First-principles data

crystal; symmetry; system; functional; remark; result
Cs2TeO4; Pnma; (010) surface, ending in O over Cs2TeO2, from the bulk band edges; HSE06; -; electron affinity χ 2.66 eV
WO3; P21/c; C on W's site; r²SCAN with HSE06 band edges; -; "charge-state transition level (2-/2+) referenced to the VBM 1.74 eV; charge-state transition level (2-/2+) under the CBM 1.35 eV"
tavorite-type vanadium fluorophosphate(110) slab; -; half a layer of V termination above O; r²SCAN+U; -; V surface-atom displacement along the outward normal, referenced to the slab center -1.65 Å
2H-CuInO2; P63/mmc; N on O's site, in the growth that favours it most; r²SCAN with HSE06 band edges; further charges may be stable; "ΔEf(q = 0) with the Fermi energy at the VBM 3.76 eV; ΔEf(q = -1) with the Fermi energy at the VBM 4.40 eV"
CaPdAgGe2; I-4m2; (101) surface, ending in half a plane of Ca over Ag; r2SCAN; -; workfunction 3.03 eV
BaSiB2Se6; P1; neutral Ba vacancy, Ba-rich; r2SCAN; -; change in net magnetic moment 0.0 μ_B
BaMg3TiN4; Cm; Mg on Ti's site; r²SCAN with HSE06 band edges; further charges may be stable; 300 K emission peak width (FWHM) for capture of a CBM electron by the -1 charge state 0.40 eV
Tm2(C2O4)3·6H2O(112) slab; #2; 2 O termination above H, from the bulk band edges; r²SCAN+rVV10; 4f levels left out; valence band maximum below the vacuum level 7.06 eV
h-boron nitride; #194; Al(i); DD-RSH-CAM; -; "charge-state transition level (+/3+) referenced to the VBM 2.27 eV; charge-state transition level (+/3+) under the CBM 4.47 eV; charge-state transition level (0/+) referenced to the VBM 4.77 eV; charge-state transition level (0/+) under the CBM 1.97 eV; charge-state transition level (-/0) referenced to the VBM 5.61 eV; charge-state transition level (-/0) under the CBM 1.13 eV"
CaTi2O5; #55; V(Ti), Wyckoff 4e, fractional coordinates (0, 0, 0.24), defect formation energy minimized over allowed chemical potentials; r²SCAN with HSE06 band edges; further charges may be stable; "ΔEf(q = -2) with the Fermi energy at the VBM 9.50 eV; ΔEf(q = -3) with the Fermi energy at the VBM 11.48 eV; ΔEf(q = -4) with the Fermi energy at the VBM 13.40 eV"
SrZnCr(PO4)2; P-1; (-111) surface, ending in Zn (out of ZnO) over O (out of ZnO) and O; r²SCAN+U; -; half the trace of the surface stress tensor (tensile positive) 0.2 N/m
TiO2; -; Na migration by the interstitial mechanism, rutile, charge +1; RPA+ on r²SCAN's orbitals; this method missed its lab check; E_mig for diffusion along [0 0 1] 0.11 eV
RbThSe2F; #11; F hopping between interstitial positions, ion charge: -1, path: the easiest; r²SCAN+rVV10 on a learned potential's paths; -; Em 0.53 eV
double perovskite Sr2CaMoO6; -; Tm(Ca); r²SCAN with HSE06 band edges; "further charges may be stable; Its formation energy is below zero at every Fermi level, so either the crystal takes up this defect in bulk, or a competing phase that would limit it isn't listed"; PL FWHM (300 K, hole capture, initial charge 0) 0.60 eV
CoNb3S6(0001) slab; #182; half a layer of Co termination above 3 S; r2SCAN; -; half the trace of the surface stress tensor (tensile positive) -0.3 N/m
ScWN3; #11; Sc(W); r²SCAN with HSE06 band edges; further charges may be stable; "unpaired-electron count n_unp at a net charge of +3 0.00; unpaired-electron count n_unp at a net charge of +2 1; unpaired-electron count n_unp at a net charge of -3 0.00"